DFT results

HSE06 hybrid DFT gives W on Al's site in wurtzite AlN (P63mc) (charge +1, spin 1, about C3v symmetry, nucleus: N with 3 Al at 1.90 to 1.92 Å and 1 W at 1.97 Å, 1.97 Å from the atom with the most spin, mean of 3 alike) an a_iso(¹⁴N) of -1.62 MHz, a dipolar hyperfine coupling T of ¹⁴N (A∥ = A_iso + 2T) of 1.52 MHz, a quadrupolar coupling constant CQ for nitrogen-14 of -0.48 MHz, a quadrupole asymmetry parameter of 0.31, a ∫(ρ↑ − ρ↓) dV over the atom's Voronoi cell of 0.085 electrons and a l = 0 projected spin population in the atom's PAW sphere of -0.001 electrons.
PBEsol on HSE06 geometries gives a hydrogen interstitial defect paired with a missing boron atom in cubic BN (charge +1, spin 3/2, about C3v symmetry, nucleus: N with 4 B at 1.57 Å, 2.41 Å from the atom with the most spin, mean of 3 alike) (remark: a state with opposed spins is lower; not HSE06's ground state; not a gapped ground state in this method) an a_iso(¹⁴N) of 1.90 MHz, a dipolar hyperfine coupling T of ¹⁴N (A∥ = A_iso + 2T) of 1.09 MHz, a quadrupolar coupling constant CQ for nitrogen-14 of 0.24 MHz and a ∫(ρ↑ − ρ↓) dV over the atom's Voronoi cell of 0.057 electrons.
HSE06 hybrid DFT gives substitutional iron on the gallium site paired with substitutional cadmium on the gallium site in wurtzite GaN (P6_3mc) (charge -1, spin 5/2, about Cs symmetry, nucleus: N with 1 Fe at 1.90 Å, 2 Ga at 1.90 Å and 1 Cd at 2.19 Å, 1.9 Å from the atom with the most spin) an a_iso(¹⁴N) of 6.13 MHz, a dipolar hyperfine coupling T of ¹⁴N (A∥ = A_iso + 2T) of 0.81 MHz, a quadrupolar coupling constant CQ for nitrogen-14 of 0.66 MHz, a quadrupole asymmetry parameter of 0.57, a ∫(ρ↑ − ρ↓) dV over the atom's Voronoi cell of 0.220 electrons and a l = 0 projected spin population in the atom's PAW sphere of 0.012 electrons.
HSE06 hybrid DFT gives substitutional mercury on the silicon site in β-Si3N4 (charge +1, spin 3/2, about C1 symmetry, nucleus: N with 2 Si at 1.71 to 1.73 Å and 1 Hg at 2.06 Å, 3.45 Å from the atom with the most spin) (remark: the ground state is unsure) an a_iso(¹⁴N) of 7.86 MHz, a dipolar hyperfine coupling T of ¹⁴N (A∥ = A_iso + 2T) of 9.95 MHz, a quadrupolar coupling constant CQ for nitrogen-14 of 3.57 MHz, a quadrupole asymmetry parameter of 0.12, a ∫(ρ↑ − ρ↓) dV over the atom's Voronoi cell of 0.658 electrons and a l = 0 projected spin population in the atom's PAW sphere of 0.017 electrons.